Calculated properties

According to r2SCAN+rVV10, cubic LaAlO3(110)/half-Heusler ZrCoBi(110) has a work of separation per unit area of 1.67 J/m2, a shortest interatomic distance across the interface of 1.91 angstrom and an interface dipole barrier of -0.336 eV.
According to r2SCAN+rVV10, P63/mmc RhTe(10-11) on Fm-3m TaN(100) has a work of separation per unit area of 1.44 J/m2, a shortest interatomic distance across the interface of 2.04 angstrom and a ΔΦ (film relative to the substrate) of 1.58 eV.
At the r2SCAN+rVV10 level, PtTeSe/WSi2N4 bilayer shows an interface binding energy of 17.1 meV/Å^2, a van der Waals gap of 3.36 angstrom and an interfacial dipole step ΔV of 0.218 eV.
At the r2SCAN+rVV10 level, K(110)/Ta-terminated Ta2N(10−11) shows an interface separation energy of 1.19 J/m2, an effective work of adhesion min(W_sep, 2γ_metal) of 0.265 J/m2, an equilibrium wetting angle θeq of 0 degrees and an interlayer distance at the interface of 2.22 angstrom.
According to r2SCAN with HSE06 band edges, the Er3Si5/Si(001) interface, with Se segregation (remark: this method failed a lab check: a barrier's change on adding atoms; 4f levels left out) has a Schottky barrier Φn of 0.223 eV and a Schottky barrier Φp of 0.896 eV.
According to r2SCAN with HSE06 band edges, the Ru/AlGaSb2(001) interface (remark: this method failed a lab check: a barrier's change between two contacts on one III–V crystal; this method failed a lab check: a barrier's change between two nitrides or other such compounds on Si or Ge) has a Schottky barrier Φn of 0.598 eV and a Schottky barrier Φp of 0.250 eV.
According to r2SCAN+rVV10, P4/nmm CaHI(001) on Pm-3m BaSnO3(100) has a work of separation per unit area of 0.382 J/m2, a shortest interatomic distance across the interface of 3.29 angstrom and an interface dipole barrier of -0.986 eV.
According to r2SCAN meta-GGA, ZrPdGe [Pnma] has a volume per atom of 17.1 Å^3/atom.
At the r2SCAN+rVV10 level, 3C-Ag(100)/orthorhombic InPO4(011) shows a shortest interatomic distance across the interface of 2.27 angstrom and an interface dipole barrier of -1.53 eV.
At the r2SCAN+rVV10 with HSE06 band edges level, Pnma YFeO3(110) on P42/mnm TiO2(101) shows a ΔEv (film relative to the substrate) of -0.741 eV and a ΔEc (film relative to the substrate) of -0.485 eV.
According to r2SCAN+rVV10, Pnma Sr2Si(100) on P4/mmm K2PtCl4(001) has a work of separation per unit area of 0.856 J/m2, a shortest interatomic distance across the interface of 2.77 angstrom and an interface dipole barrier of 0.676 eV.
According to r2SCAN+rVV10 with HSE06 band edges, a CsCl-type YbPd(110)/rhombohedral AlF3(10-14) Schottky contact (remark: this method failed a lab check: a barrier's change between two metals on one substrate) has a Schottky barrier Φn of 3.47 eV and a Schottky barrier Φp of 7.28 eV.
At the r2SCAN+rVV10 level, bilayer MoCl3 (remark: this method failed a lab check: normal stiffness) shows an out-of-plane interlayer force constant per unit area of 49.6 GPa/nm.
At the r2SCAN+rVV10 level, chalcopyrite CuInTe2(110)/tetragonal CuGaTe2(110) shows a work of separation per unit area of 0.976 J/m2, a shortest interatomic distance across the interface of 2.55 angstrom and an interface dipole barrier of -0.0270 eV.
According to r2SCAN meta-GGA, YCoSi2 (yttrium cobalt silicide) [#63] has a formation energy per atom of -0.75 eV atom⁻¹.
At the r2SCAN+rVV10 with HSE06 band edges level, I-42d AgInSe2(101) on I4/mmm XeF2(101) shows a ΔEv (film relative to the substrate) of 2.63 eV and a ΔEc (film relative to the substrate) of -0.366 eV.